When Sr2OTe in P4/nmm (at 8 GPa) is calculated with evGW0@r²SCAN, the strong-absorption onset (α = 10 μm⁻¹) is 4.257 eV, the reflectivity at 589 nm is 14.75 %, the RI at 589 nm is 2.247, the extinction coefficient k at 589 nm is 0.000, the RI at 193 nm is 2.472 and the extinction coefficient k at 193 nm is 1.264.
We ran r²SCAN-L on trigonal BaZn2As2 in P-3m1 ((0001) biaxial strain, ε = +2%) and found that its strong-absorption onset (α = 10 μm⁻¹) is 1.587 eV, its reflectivity at 589 nm is 41.48 %, its RI at 589 nm is 3.964, its extinction coefficient k at 589 nm is 1.567, its RI at 193 nm is 1.059 and its extinction coefficient k at 193 nm is 2.199.
We ran evGW0@PBEsol on tetragonal Sr2ZrTiO6 in P4/mmm (in the Ba2ZrTiO6 lattice) and found that its strong-absorption onset (α = 10 μm⁻¹) is 5.141 eV, its reflectivity at 589 nm is 11.93 %, its RI at 589 nm is 2.055, its extinction coefficient k at 589 nm is 0.000, its RI at 193 nm is 1.970 and its extinction coefficient k at 193 nm is 1.069.
We ran PBEsol on tetragonal Na2HF in P4/mmm and found that its strong-absorption onset (α = 10 μm⁻¹) is 4.949 eV, its reflectivity at 589 nm is 5.219 %, its RI at 589 nm is 1.592, its extinction coefficient k at 589 nm is 0.000, its RI at 193 nm is 1.665 and its extinction coefficient k at 193 nm is 1.335.
When monoclinic Li4CdN2 in C2/m ((0001) biaxial strain, ε = +2.4%) is calculated with r²SCAN+D4, the strong-absorption onset (α = 10 μm⁻¹) is 2.282 eV, the reflectivity at 589 nm is 27.64 %, the RI at 589 nm is 3.201, the RI at 193 nm is 1.435 and the extinction coefficient k at 193 nm is 1.111.
When alpha-quartz SiO2 (applied [11-20]–[0001] shear of +3.6%) is calculated with PBEsol, the strong-absorption onset (α = 10 μm⁻¹) is 7.510 eV, the reflectivity at 589 nm is 5.394 %, the RI at 589 nm is 1.605, the extinction coefficient k at 589 nm is 0.000, the RI at 193 nm is 1.813 and the extinction coefficient k at 193 nm is 0.002. Experiment gives unstrained SiO2 (quartz, P3121) a refractive index of 1.544 (optical frequencies).
We ran r2SCAN on tetragonal Ga2SSe2 in I4_1md (under an applied pressure of 2 GPa) and found that its strong-absorption onset (α = 10 μm⁻¹) is 3.522 eV, its reflectivity at 589 nm is 20.00 %, its RI at 589 nm is 2.618, its extinction coefficient k at 589 nm is 0.000, its RI at 193 nm is 2.385 and its extinction coefficient k at 193 nm is 2.161.
When orthorhombic Sn2MgO3 in Pmn2_1 ((001) biaxial strain, ε = +1%) is calculated with r²SCANh, the strong-absorption onset (α = 10 μm⁻¹) is 2.555 eV, the reflectivity at 589 nm is 19.16 %, the RI at 589 nm is 2.557, the extinction coefficient k at 589 nm is 0.000, the RI at 193 nm is 1.644 and the extinction coefficient k at 193 nm is 0.892.
We ran DD-PBE0 on SrCaZr2O6 in P4/mmm and found that its strong-absorption onset (α = 10 μm⁻¹) is 6.218 eV, its reflectivity at 589 nm is 10.58 %, its RI at 589 nm is 1.964, its extinction coefficient k at 589 nm is 0.000, its RI at 193 nm is 2.695 and its extinction coefficient k at 193 nm is 0.284.
We ran r²SCAN+rVV10 on monoclinic As4Se2S3 in C2/c (-2.4% axial strain in the [100] direction) and found that its strong-absorption onset (α = 10 μm⁻¹) is 1.763 eV, its reflectivity at 589 nm is 36.24 %, its RI at 589 nm is 3.778, its RI at 193 nm is 1.974 and its extinction coefficient k at 193 nm is 1.806.
We ran r2SCAN on tetragonal Ca3Ga2O6 in I4/mmm (-2% axial strain in the [100] direction) and found that its strong-absorption onset (α = 10 μm⁻¹) is 5.025 eV, its reflectivity at 589 nm is 10.73 %, its RI at 589 nm is 1.974, its extinction coefficient k at 589 nm is 0.000, its RI at 193 nm is 2.387 and its extinction coefficient k at 193 nm is 0.512.
When hexagonal BaCaNH in P6_3mc is calculated with HSE06, the strong-absorption onset (α = 10 μm⁻¹) is 2.992 eV, the reflectivity at 589 nm is 18.81 %, the RI at 589 nm is 2.532, the extinction coefficient k at 589 nm is 0.000, the RI at 193 nm is 1.573 and the extinction coefficient k at 193 nm is 1.307.
When cubic GeHfO3 in Pm-3m is calculated with mBJ, the strong-absorption onset (α = 10 μm⁻¹) is 3.301 eV, the reflectivity at 589 nm is 20.66 %, the RI at 589 nm is 2.667, the extinction coefficient k at 589 nm is 0.000, the RI at 193 nm is 1.506 and the extinction coefficient k at 193 nm is 1.442.
We ran rMS-RPBEl on tetragonal MgCd2HgS4 in I-42m and found that its strong-absorption onset (α = 10 μm⁻¹) is 2.806 eV, its reflectivity at 589 nm is 19.99 %, its RI at 589 nm is 2.589, its extinction coefficient k at 589 nm is 0.250, its RI at 193 nm is 2.307 and its extinction coefficient k at 193 nm is 1.498.
We ran LDA on NiAs-type BaO and found that its strong-absorption onset (α = 10 μm⁻¹) is 3.622 eV, its reflectivity at 589 nm is 16.12 %, its RI at 589 nm is 2.342, its extinction coefficient k at 589 nm is 0.000, its RI at 193 nm is 2.195 and its extinction coefficient k at 193 nm is 1.454. In the lab, BaO (rock-salt, Fm-3m) shows a refractive index of 1.98 (at 589 nm).
When Mg3BN3 in P4/mmm (+2% biaxial strain in the (001) plane) is calculated with HSE12s, the strong-absorption onset (α = 10 μm⁻¹) is 4.688 eV, the reflectivity at 589 nm is 11.91 %, the RI at 589 nm is 2.053, the extinction coefficient k at 589 nm is 0.030, the RI at 193 nm is 2.291 and the extinction coefficient k at 193 nm is 0.459.
When monoclinic Be2Si2SbAs3 in C2 is calculated with PBEsol, the strong-absorption onset (α = 10 μm⁻¹) is 2.160 eV, the reflectivity at 589 nm is 41.15 %, the RI at 589 nm is 4.545, the extinction coefficient k at 589 nm is 0.377, the RI at 193 nm is 1.265 and the extinction coefficient k at 193 nm is 2.719.
We ran r2SCAN on chalcopyrite ZnSnP2 in I-42d and found that its strong-absorption onset (α = 10 μm⁻¹) is 2.182 eV, its reflectivity at 589 nm is 36.45 %, its RI at 589 nm is 4.013, its extinction coefficient k at 589 nm is 0.357, its RI at 193 nm is 1.439 and its extinction coefficient k at 193 nm is 2.540.
We ran HLE17 on orthorhombic BNH5Br in Cmc2_1 (in the BNH5Cl lattice) and found that its strong-absorption onset (α = 10 μm⁻¹) is 7.171 eV, its reflectivity at 589 nm is 5.921 %, its RI at 589 nm is 1.643, its extinction coefficient k at 589 nm is 0.000, its RI at 193 nm is 1.933 and its extinction coefficient k at 193 nm is 0.000.
We ran mBJ on tetragonal AuAl3In2Se8 in P-4 and found that its strong-absorption onset (α = 10 μm⁻¹) is 3.058 eV, its reflectivity at 589 nm is 21.02 %, its RI at 589 nm is 2.682, its extinction coefficient k at 589 nm is 0.160, its RI at 193 nm is 2.543 and its extinction coefficient k at 193 nm is 1.737.
We ran TPSS on Mg2PbO4 in C2/m and found that its strong-absorption onset (α = 10 μm⁻¹) is 2.548 eV, its reflectivity at 589 nm is 17.52 %, its RI at 589 nm is 2.395, its extinction coefficient k at 589 nm is 0.299, its RI at 193 nm is 2.161 and its extinction coefficient k at 193 nm is 1.027.
We ran r²SCAN0 on monoclinic Ba3MoO6 in C2/m and found that its strong-absorption onset (α = 10 μm⁻¹) is 5.095 eV, its reflectivity at 589 nm is 13.42 %, its RI at 589 nm is 2.156, its extinction coefficient k at 589 nm is 0.000, its RI at 193 nm is 1.737 and its extinction coefficient k at 193 nm is 1.640.
We ran HSE06+D3 on orthorhombic POCl3 in Pmn2_1 (under an applied pressure of 1.5 GPa) and found that its strong-absorption onset (α = 10 μm⁻¹) is 7.229 eV, its reflectivity at 589 nm is 6.066 %, its RI at 589 nm is 1.654, its extinction coefficient k at 589 nm is 0.000, its RI at 193 nm is 1.966 and its extinction coefficient k at 193 nm is 0.008.
When tetragonal NaLiRaSnTe4 in I-4 is calculated with r2SCAN, the strong-absorption onset (α = 10 μm⁻¹) is 2.283 eV, the reflectivity at 589 nm is 27.80 %, the RI at 589 nm is 3.226, the extinction coefficient k at 589 nm is 0.116, the RI at 193 nm is 1.450 and the extinction coefficient k at 193 nm is 1.925.